SevenNet-0 (machine-learned potential) run on Mg2Ti3AlS8 in R-3m, neutral Ti vacancy, 28-atom cell, from the pure elements finished: formation energy = 3.11 eV
GGA-PBEsol run on W-Pt-Ni compound WPt₆Ni in #123, Bᵢ⁰ center, 32-atom supercell, referenced to the pure elements finished: formation energy = -0.18 eV
LDA run on magnesium yttrium scandium carbide MgY₂ScC in #123, V_Y⁰ center, 30-atom supercell, referenced to the pure elements (remark: doubtful: it includes the strain energy of another functional's geometry) finished: formation energy = 3.72 eV
r²SCAN run on magnesium manganese oxide MgMnO₂ in #12, V_Mg⁰ center, 32-atom supercell, referenced to the pure elements (remark: doubtful) finished: formation energy = 3.47 eV